Simulation summary

Formula	Symmetry	System	Functional	Remark	Result
aluminum-doped HfO2 in the polar Pca2_1 phase, Al on 12.5% of cation sites with compensating V_O on 3.12% of O sites	-	ε = -2% (biaxial), (001) film, Hf28Al4O62 SQS supercell, uniform P reversal, oxygen moving across the cation planes via a Pbcm structure	DFT (PBEsol)	not checked against measurements; a more distorted form of the stress-free polar phase is lower	ferroelectric switching barrier 153.5 meV per formula unit; energy of the polarization-reversed state with respect to the starting state, for a fixed dopant arrangement 10.6 meV per formula unit; ferroelectric polarization P_s along c, half of the total reversal 2P_s 82.3 μC/cm2
W(110), with half a layer of O in threefold hollows (2×1)	-	N atom (in C2H6N; bonded to 2 C, and to 2 W of the surface) of the adsorbed product of the step Hf(NMe2)4 → Hf(NMe2)3* + NMe2*, coverage 0.88 per nm²	r2SCAN ΔSCF on r2SCAN+rVV10 geometries	its lab check passed, but had no case like this; the product may have lower forms	N 1s BE (vs. E_F, one-point calibration to experiment) 398.47 eV
sphalerite-structure AlN:(Ca,Ge) with 25 at.% Ca and 25 at.% Ge relative to all cations	-	fully relaxed Al24Ca12Ge12N48 supercell, one special quasi-random structure	DFT (r2SCAN)	not checked against measurements	ΔE vs. wurtzite (B4) 100.2 meV per formula unit
hydrogen transfer from SiHCH3* to the Sc/Si-terminated ScSi(010) surface (c < a < b axis convention) to give SiCH3* and H*	-	-	r2SCAN+rVV10//rev-vdW-DF2	not checked against measurements	reaction energy at infinite separation of the adsorbed species -0.21 eV
low-cristobalite SiO2(101) with 4.9 single silanol groups per square nanometre	-	reaction O-Co(C5H5)* + N2H4 → O-Co(NHNH2)* + CpH (co-reactant's ligand exchange; following O-H* + CoCp2 → O-Co(C5H5)* + CpH; the grafted Co is bonded to one O and one OH of the surface), 1.63 nm² supercell	rev-vdW-DF2//r2SCAN+rVV10	r2SCAN+rVV10 missed its lab check on barriers; a lower path may exist; a spin crossing wasn't calculated; its electronic state is in doubt; other bonds change too; the reference surface isn't in its lowest form	max(E_j − E_i) over all states i and later states j of the reaction path, including the desorbed state 2.34 eV
α-Al2O3	R-3c	complex of a La-on-Al substitution and a Ga-on-Al substitution, charge -1, spin 1/2, about C1 symmetry, nucleus: O with 3 Al at 1.82 to 1.94 Å, 1 Ga at 2.13 Å and 1 La at 2.80 Å, 2.13 Å from the atom with the most spin	PBEsol on HSE06 geometries	this charge is never the stable one	¹⁷O isotropic hyperfine coupling constant -163 MHz; anisotropic ¹⁷O hyperfine coupling constant b (A∥ = a + 2b) -15.6 MHz; C_Q(¹⁷O) 1.87 MHz; net spin within the atom's Voronoi cell 0.114 electrons
Rh	Fm-3m	vacancy-assisted Bi migration, occupying the Rh lattice site, associated with a missing Rh atom	RPBE on r2SCAN geometries	the same calculation in r2SCAN missed its lab check on differences between solutes	activation energy of diffusion with equilibrium vacancies 2.94 eV; activation energy for diffusion with a frozen-in vacancy concentration 1.19 eV
the gas-phase abstraction Al(C2H5)3 + F → Al(C2H4)(C2H5)2 + HF	-	-	PW6B95-D3(BJ)//ωB97X-D3(BJ)	-	ΔH of reaction at 298 K -210.3 kJ mol⁻¹
amorphous In-Ga-Zn-O (In:Ga:Zn = 4:1:1)	-	O atom (bonded to 3 In; 2.78 Å from the defect) at an O vacancy holding two H (charge 0; as two H on metals; the missing O was bonded to 4 In; nearest metals In at 2.1 Å, In at 2.2 Å, In at 2.3 Å, In at 2.4 Å and Ga at 3.2 Å)	DFT (r2SCAN)	such values missed their lab check; a learned potential made the glass	C_Q(¹⁷O) 5.54 MHz; η (EFG) 0.33
amorphous In-Ga-Zn-O (In:Ga:Zn = 2:3:1)	-	O atom (neighbours Ga at 1.83 Å (which has 3 O), Ga at 1.85 Å (4 O), Ga at 1.87 Å (5 O); 2.45 Å from the defect) at interstitial H (charge -1; as H on metal; nearest metals Ga at 1.6 Å, Ga at 2.3 Å, Ga at 2.5 Å, Ga at 2.7 Å and Ga at 3.0 Å)	HSE06 ΔSCF on r2SCAN geometries	not checked against measurements; a learned potential made the glass; usually not the lowest form at this charge; without the cell's charged background, about 0.2 eV higher per unit of positive charge	O 1s BE shift vs. mean O BE of the defect-free film -0.11 eV
monoclinic HfO2	-	complex of a N-on-O substitution and an In-on-Hf substitution, charge +1, spin 1/2, on the O site with 3 Hf at a mean 2.08 Å, about C1 symmetry, nucleus: Hf with 7 O at 2.03 to 2.24 Å, 3.08 Å from the atom with the most spin	r2SCAN on HSE06 geometries	-	net spin within the atom's Voronoi cell 0.010 electrons
2H-AlN	-	Sr-on-Al substitution, total magnetic moment 3 μB for q = +2 and 2 μB for q = +1, metastable configuration at q = +1	hybrid DFT (HSE06)	the spin is unsure; such values missed their lab check	reorganization energy in charge state +2, from the optimized geometry of charge state +1 0.69 eV; S (q = +2, from the q = +1 geometry) 16; effective phonon energy at charge +2, +2/+1 configuration coordinate 36 meV; reorganization energy in charge state +1, from the optimized geometry of charge state +2 0.62 eV; S (q = +1, from the q = +2 geometry) 13; effective phonon energy at charge +1, +2/+1 configuration coordinate 38 meV
elementary step CH3CH2I* → CH3CHI* + H* on Ir(111) precovered with 1.9 cyclopentadienyl groups per nm²	-	supercell area of 1.61 nm²	harmonic transition-state theory on r2SCAN+rVV10//rev-vdW-DF2	the same calculation in rev-vdW-DF2 missed its lab check on clean surfaces' barriers; the layer has a lower arrangement that the search missed; further bonds break past the saddle	log10 of the forward rate constant in s⁻¹ at 200 °C 2.7; log10 of the forward rate constant in s⁻¹ at 300 °C 4.3; log10 of the forward rate constant in s⁻¹ at 400 °C 5.5; common logarithm of the rate constant of the back reaction in s⁻¹ per site, at 300 °C and unit coverages 1.2
beta-Ga2O3	C2/m	complex of a Sn-on-Ga substitution and a Mg-on-Ga substitution, charge +1, spin 1/2, on the Ga site with 6 O at a mean 2.00 Å and the Ga site with 6 O at a mean 2.00 Å, about C1 symmetry, nucleus: O with 3 Ga at 1.85 to 1.93 Å, 2.76 Å from the atom with the most spin	hybrid DFT (HSE06)	-	p-orbital spin population in the atom's PAW sphere 0.029 electrons
HfZrO4	Pc	Rh-on-Hf substitution, total magnetic moment 1 μB for q = -2 and 0 μB for q = -3, metastable configuration at q = -2	DD-r2SCAN	the host also self-traps holes; such values missed their lab check	spectral width of the emission at T = 0 K (h⁺ capture, initial q = -3) 0.51 eV
surface decomposition of CH3CH(CH3)NH* to CH3CH(CH3)N* + H* on the Al termination of Ni2Al3(10-11)	-	-	r2SCAN+rVV10//rev-vdW-DF2	the same calculation in rev-vdW-DF2 missed its lab check	activation barrier relative to the adsorbed reactant 1.61 eV
boron segregated at the Rh(111)∥Ti(0001) coincidence interface	-	solute coverage 1 atom per 1.00 nm², 16:13 coincidence cell, 13.9° rotation, Ti strained 1.6% and 1.6%	DFT (r2SCAN)	not checked against measurements; an idealized interface, with no sites tried inside the Ti; a lower structure may exist; a lower, rearranged form on a fracture surface isn't counted; the conductor would break within itself first	free-surface segregation energy from an interstitial site in bulk Rh (negative if bound) (solute on the Ti fracture surface) 0.90 eV
C54-TiSi2(001), restructured from the clean surface, after adsorbing 23.0 F per nm²	-	reaction HF(g) → F(surface) + 1/2 H2(g), 1.57 nm² supercell	r2SCAN+rVV10	not checked against measurements; a rebuilt layer, which a real surface needn't reach; r2SCAN+rVV10's magnetism here may be an artefact	cumulative average reaction energy up to this coverage, starting from zero -1.50 eV
wurtzite CdSe	P63mc	Nb on Cd's site	r2SCAN+rVV10 with HSE06 band edges	spin-orbit coupling matters here, and is left out; less sure for a partly filled d or f shell; a charge may not be stable; an unsure finite-size correction	charge-state transition level (3+/2+) referenced to the VBM 0.29 eV; charge-state transition level (3+/2+) under the CBM 1.29 eV
4H-SiC	-	complex of a vanadium-on-Si substitution and a Cl-on-C substitution, 4H polytype, charge -1, spin 3/2, on the hexagonal site of C and the hexagonal site of Si, about Cs symmetry, nucleus: V with 3 C at 1.99 to 2.00 Å and 1 Cl at 2.34 Å, part of the defect and with the most spin	hybrid DFT (HSE06)	transition-metal guests' couplings missed their lab check; the orbital term is left out, and may be large	smallest-magnitude principal value of the ⁵¹V hyperfine tensor -1.05 MHz; second-strongest principal component of the vanadium-51 hyperfine coupling 3.56 MHz; A(⁵¹V) principal value (largest in magnitude) 129 MHz; isotropic hyperfine coupling of vanadium-51 due to core polarisation -185 MHz
H interstitial in amorphous In-Hf-O (In:Hf = 5:1)	-	independent structural model 2 with 155 atoms	HSE06 (relaxed in HSE06) + transition-state theory with r2SCAN prefactors	a learned potential made the glass; the activation energy is too high, to judge by measurements on In-Ga-Zn oxides	base-10 logarithm of the defect diffusivity in cm²/s at 100 °C in the +1 charge state -16.7; base-10 logarithm of the defect diffusivity in cm²/s at 200 °C in the +1 charge state -13.5; base-10 logarithm of the defect diffusivity in cm²/s at 300 °C in the +1 charge state -11.4; base-10 logarithm of the defect diffusivity in cm²/s at 400 °C in the +1 charge state -9.9
aqueous [MoO(C6H4O2)(OH)(H2O)]	-	distorted trigonal bipyramidal, doublet, ligand bound by 2 phenolic O; ligand, in any protonation state: catecholate	B3LYP-D4/C-PCM with no outer waters	-	shortest bond length from Mo to the ligand's phenolic O 1.966 Å; longest bond length from Mo to the ligand's phenolic O 1.978 Å; Mo–O bond length for the oxo ligand 1.689 Å; Mo–OH bond length 1.932 Å; d(Mo–OH2) 2.130 Å
bare β-Si3N4(10-10)	-	Cl atom (bonded to Hf, and to Si of the surface; one of 2 alike) of intact adsorbed HfCl4, coverage 0.76 per nm²	r2SCAN on r2SCAN+rVV10 geometries	partly dissociated, with a bond stretched by over 18%; at best metastable, as a reacted form is lower	ground-state Bader charge of Cl -0.72 e; Bader charge of Cl with the core hole (hole charge included) 0.00 e; extra electrons in the adsorbate's Bader volumes with the core hole relative to the ground state (overestimate of charge transfer) 0.22
reaction Mo((CH3)3CN)2(N(CH3)2)2(g) + 2/3 Si3H8(g) → MoSi2(s) + 2 (CH3)3CNH2(g) + 2 CH3NCH2(g) + 5/3 H2(g)	-	-	ωB97M(2) with measured sublimation enthalpies and rev-vdW-DF2's formation energy of the solid	the same calculation in ωB97M-V missed its lab check	change in enthalpy on reaction, ΔH, at 298 K -1.76 eV
aqueous cleavage of the Si-Si bond of SiF-Si at a corner of a ten-atom cage cut from silicon and capped with H, as on a (111) face (a cluster model of silicon) by acid hydrolysis with H3O⁺	-	3 extra explicit H2O, [etchant] = 1 M, associative pathway	B3LYP-D4/C-PCM	this method missed its lab check; rough, as its top isn't a saddle; a lower path may exist; probably too high, as the hydronium must stay beside the bond	Gibbs energy change at 25 °C on going from the structure at the foot of the ωB97M-V barrier to the one at its top 180.7 kJ mol⁻¹
TaSi2	P6_222	freestanding (0001) thin film (t = 0.87 nm), 4-atomic-layer film with current flowing along [10-10] at 300 K	PBEsol + non-self-consistent spin-orbit coupling on rescaled r2SCAN geometries	not checked against measurements	Sharvin conductance per unit width 5.88 G₀/nm; conductance per unit cross-section in the ballistic limit 0.523 ×10¹⁵ S/m²; bulk-normalized ballistic conductance per area 1.46; conductivity normalised by its bulk value at the same constant τ 1.14
AbA AbA-stacked WSSe bilayer with the lower layer ordered Se-W-S and the upper layer S-W-Se, from the bottom	-	8 GPa pressure applied perpendicular to the layers, first letter is the lowest site, anion sites in capitals	HSE06-D3(BJ) on r2SCAN+rVV10 geometries	not checked against measurements; sensitive to the layer spacing, which this method didn't relax	generalized stacking fault energy (enthalpy) relative to AbA BcB 405.94 meV per unit cell
clean (110) surface of molybdenum	-	C atom (bonded to 2 H and C, and to 3 Mo of the surface; one of 2 alike) of intact adsorbed (2,4-dimethylpentadienyl)(ethylcyclopentadienyl)ruthenium, adsorbate coverage of 0.89 per nm²	r2SCAN ΔSCF on r2SCAN+rVV10 geometries	not checked against measurements; partly dissociated, with a bond stretched by over 18%	core-level C 1s binding-energy shift (relative to C bonded to 2 H, C and Ru in gaseous Ru(EtCp)(dmpd), after adding the adsorbate-free surface's work function) -0.06 eV; initial-state part of the C 1s shift (relative to C bonded to 2 H, C and Ru in gaseous Ru(EtCp)(dmpd), after adding the adsorbate-free surface's work function) 2.29 eV; final-state (screening) part of the C 1s shift (relative to C bonded to 2 H, C and Ru in gaseous Ru(EtCp)(dmpd), after adding the adsorbate-free surface's work function) -2.35 eV
a-GaZnO (Ga:Zn = 1:1)	-	Ga atom (bonded to 4 O; 3.96 Å from the defect) at an O vacancy (charge 0; the missing O was bonded to 2 Ga and 1 Zn; nearest metals Ga at 1.5 Å, Ga at 1.7 Å, Zn at 2.5 Å, Ga at 3.5 Å and Ga at 3.8 Å)	DFT (r2SCAN)	such values missed their lab check; a learned potential made the glass	quadrupole interaction constant C_Q of the ⁷¹Ga nucleus -16.9 MHz; η (EFG) 0.81
a-InGaZnO4	-	O atom (neighbours Ga at 1.92 Å (which has 5 O), In at 2.18 Å (4 O), In at 2.35 Å (6 O), In at 2.36 Å (6 O); 4.12 Å from the defect) at an O vacancy with one H 2.5 Å away (charge 0; as H on metal; the missing O was bonded to 2 In and 2 Zn; the metals nearest to the vacant site are In at 2.3 Å, Zn at 2.4 Å, Zn at 2.4 Å, In at 2.8 Å and Zn at 2.9 Å)	DFT (r2SCAN)	a learned potential made the glass; it may ionize in a larger cell; this form is never the stable one in HSE06	s-channel spin population in the atom's projector augmented-wave sphere 0.013 electrons; p-orbital spin population in the atom's PAW sphere 0.045 electrons
amorphous Ga-Zn oxide (Ga:Zn = 1:5)	-	O atom (bonded to 1 Ga and 3 Zn; to 1 Ga and 2 Zn without the defect; 3.61 Å from the defect) at interstitial H (charge -1; as a hydroxyl; nearest metals Zn at 2.4 Å, Zn at 2.5 Å, Zn at 2.5 Å, Zn at 2.6 Å and Ga at 2.8 Å)	DFT (r2SCAN)	such values missed their lab check; a learned potential made the glass; metals trap two of the electrons, and in HSE06 such forms are almost never as stable as charge +1; includes a lasting rearrangement of the glass; the sign means little, as η is near 1	C_Q(¹⁷O) 2.97 MHz; η (EFG) 0.91
(2×1)-reconstructed Si(100) surface with each dimer atom capped by one F	-	Cl atom (bonded to Ta; Cl-Ta 2.37 Å; one of 4 alike) of intact adsorbed TaCl5, adsorbate coverage of 0.85 per nm²	PBEsol ΔSCF on r2SCAN+rVV10 geometries	not checked against measurements	Cl 2p3/2 core-level shift vs. the mean of the 5 Cl atoms bonded to Ta in gas-phase TaCl5 -1.27 eV